First-principles data

Compound; Case; Theory; Remark; Result
2H-WSe2:Hf (P63/mmc, [Hf] = 6.7×10²⁰ cm⁻³, 4.17% of W sites); bulk layered crystal, periodic array of neutral dopants, at the undoped r2SCAN+rVV10 lattice, no spin-orbit coupling; r2SCAN on r2SCAN+rVV10 geometries; "not checked against measurements; the sampled k-points may miss some valleys"; Fermi level below the valence band edge (undoped host with as many holes in jellium) 0.391 eV
SiGe (F-43m) with V on 1.56% of the Ge sites (3.7×10²⁰ cm⁻³); ordered alloy, periodic array of neutral dopants, at the undoped r2SCAN lattice, no spin-orbit coupling; TASK on r2SCAN geometries; not checked against measurements; "Fermi level below the valence band edge 0.155 eV; Fermi level below the conduction band edge 1.316 eV"
heavily doped GaSb (F-43m) with 3.12% substitution of Sb by Si ([Si] = 5.5×10²⁰ cm⁻³); periodic array of neutral dopants, at the undoped r2SCAN+rVV10 lattice, no spin-orbit coupling; r2SCAN meta-GGA; not checked against measurements; "Fermi level below the valence band edge (undoped host with as many holes in rigid bands) 0.254 eV; density of states at the Fermi level (undoped host with as many holes in rigid bands) 3.4e+21 per eV per cm³"
heavily As-doped γ-InSe (R3m), [As] = 3.4×10²⁰ cm⁻³ (2% of Se sites); bulk layered crystal, periodic array of neutral dopants, site beside 3 In (in its layer's lower half, along z), at the undoped r2SCAN+rVV10 lattice, site symmetry 3m, no spin-orbit coupling; r2SCAN on r2SCAN+rVV10 geometries; "not checked against measurements; another form is close in energy, and other methods may prefer it"; Fermi level below the valence band edge (undoped host with as many holes in jellium) 0.239 eV
heavily Zn-doped γ-InSe (R3m), [Zn] = 5.3×10²⁰ cm⁻³ (3.12% of In sites); bulk layered crystal, periodic array of neutral dopants, site beside 3 Se and 1 In (in its layer's lower half, along z), at the undoped r2SCAN+rVV10 lattice, site symmetry 3m, no spin-orbit coupling; r2SCAN on r2SCAN+rVV10 geometries; "not checked against measurements; another form is close in energy, and other methods may prefer it"; Fermi level below the valence band edge (undoped host with as many holes in jellium) 0.311 eV
BAs (F-43m) with Zn on 6.25% of the B sites (2.3×10²¹ cm⁻³); periodic array of neutral dopants, at the undoped r2SCAN lattice, no spin-orbit coupling; r2SCAN meta-GGA; "not checked against measurements; the Fermi level is uncertain"; "Fermi level below the valence band edge 0.522 eV; Fermi level below the conduction band edge 1.658 eV"
c-Ge (Fd-3m) at a substitutional Be doping level of 6.8×10²⁰ cm⁻³ (atomic fraction 1.56%); periodic array of neutral dopants, at the undoped r2SCAN lattice, no spin-orbit coupling, conduction band edge taken at L; HSE06 on r2SCAN geometries; not checked against measurements; "Fermi level below the valence band edge 0.487 eV; Fermi level below the conduction band edge 1.130 eV"
heavily doped ZnSe (F-43m) with 3.12% substitution of Zn by Na ([Na] = 6.9×10²⁰ cm⁻³); periodic array of neutral dopants, at the undoped r2SCAN lattice, no spin-orbit coupling; HSE06 on r2SCAN geometries; not checked against measurements; Fermi level below the valence band edge (undoped host with as many holes in jellium) 0.151 eV